Calculated properties

AlGa2Sb3 (space group Imm2, #44), (100) surface, 8.7 Å thin film | PBEsol | surface energy per unit area: 0.58 J/m2
PbCdSnTe3 (space group P3m1), (11-20) surface, 4.4 Å film | PBEsol | surface energy per unit area: 0.20 J/m2